At the r²SCAN level, Sc4Fe3Ga16 (P4/mmm) shows a first-neighbor distance r(Fe–Ga) of 2.35 Å, a nearest-neighbour spacing d(Ga–Ga) of 2.56 Å and a first-neighbor distance r(Sc–Ga) of 2.91 Å.
At the r2SCAN+rVV10 level, triclinic C2H4CuN8O2 (#2) shows a first-neighbor distance r(O–H) of 0.98 Å, a nearest-neighbour spacing d(N–N) of 1.31 Å, a first-neighbor distance r(C–N) of 1.33 Å and a first-neighbor distance r(Cu–O) of 1.95 Å.
According to r2SCAN+rVV10, SrEuAu2Sb2 (P-3m1) has a first-neighbor distance r(Au–Sb) of 2.71 Å, a first-neighbor distance r(Eu–Au) of 3.37 Å and a first-neighbor distance r(Sr–Sb) of 3.46 Å.
At the r2SCAN+rVV10 level, Cs4K3NaCl8 (R-3m) shows a first-neighbor distance r(Na–Cl) of 3.00 Å, a first-neighbor distance r(K–Cl) of 3.11 Å and a first-neighbor distance r(Cs–Cl) of 3.39 Å.